| Formula | Symmetry | System | Functional | Result |
|---|---|---|---|---|
| MoB₃As₅ | P3m1 | - | r²SCAN | calculated density 6.03 g/cm3; E_coh 4.40 eV per atom |
| NaC₆ | Pmmm | spin-orbit: if heavy | r²SCAN | α²F-weighted log-average phonon energy from r2SCAN, including any correction for SOC 54.1 meV; clean-limit London penetration depth (r2SCAN, with any spin-orbit correction) 53 nm; intrinsic coherence length ξ0 (r²SCAN, SOC-corrected where applicable) 12 nm; r2SCAN pairing gap variation over the Fermi surface, with spin-orbit correction if any 65 %; product λ⟨ω²⟩ of EPC constant and mean square phonon frequency in r2SCAN, with any SOC correction 8726 meV² |